Simulation summary

- Re<sub>2</sub>CuAl in Pmmm, orthorhombic: MACE-MPA-0 (machine-learned potential) volume 14 Å³ per atom
- Sr<sub>2</sub>HfGeO<sub>6</sub> in Fm-3m, cubic, under 5 GPa: GGA-PBE calculated band gap 4.6 eV
- PtCd2 in Fm-3m, on the lattice of PtGa2: GGA-PBE density of states within about 0.2 eV of the Fermi level 0.314 states/eV per atom, mean Fermi velocity 10.63 10⁵ m/s
- Sc2CH2 in I-4m2: vdW-DF-cx formation energy -0.3 eV per atom
- NbWCo<sub>4</sub> in F-43m, cubic, +1.5% axial strain in the [001] direction: GGA-PBEsol calculated band gap 0.0 eV
- In<sub>2</sub>AlP<sub>3</sub> in P3m1, trigonal, under biaxial strain of +1% in the (11-20) plane: GGA-PBE (remark: doubtful) static dielectric constant 13
- Pt<sub>2</sub>Pd<sub>3</sub>Ge<sub>2</sub>Si<sub>3</sub> in P3m1, trigonal: WC (remark: doubtful: it includes the strain energy of another functional's geometry) formation energy -0.2 eV per atom
- ordered K<sub>1.5</sub>Li<sub>0.5</sub>O in Pn-3m, cubic: rSCAN calculated smallest direct gap 1.969 eV
- ordered Sc<sub>0.25</sub>In<sub>0.25</sub>Al<sub>0.5</sub>N in Ama2, orthorhombic: PET-OMat-S (machine-learned potential) shear modulus (Hill average) 74.62 GPa, Young's modulus (Hill average) 192.5 GPa, highest zone-centre vibration of the computed cell 697.4 cm⁻¹, energy relative to the I-4 order 24.68 meV/atom, Poisson's ratio (Hill average) 0.290, longitudinal speed of sound in a polycrystal 7.607 km/s
- ordered In<sub>0.5</sub>Ga<sub>0.5</sub>N in R3m, rhombohedral: MACE-MPA-0 (machine-learned potential) volume 14 Å³ per atom
- Cu<sub>2</sub>PBr in P-6m2, hexagonal, under 6 GPa: optB88-vdW volume 19 Å³ per atom
- half-Heusler TiCoAs, under 10 GPa: HSE calculated smallest direct gap 3.081 eV
- InGa<sub>2</sub>SbBi<sub>2</sub> in P3m1, trigonal: GGA-PBEsol density of states within about 0.2 eV of the Fermi level 0.073 states/eV per atom
- IrPdGe<sub>2</sub> in P2<sub>1</sub>, monoclinic: GGA-PBEsol mean distance from the Ir site to its 13 nearest neighbours 2.819 Å
- FePI in Pmn2<sub>1</sub>, orthorhombic: GGA-PBEsol electron effective mass 1.49 electron masses
- antifluorite Li<sub>2</sub>S: GGA-PBE lowest optical phonon at the zone centre (negative if imaginary) 319.2 cm⁻¹, mean electronic relative permittivity 3.874, long-wavelength refractive index (mean over directions) 1.968, birefringence (extraordinary less ordinary index) 0.000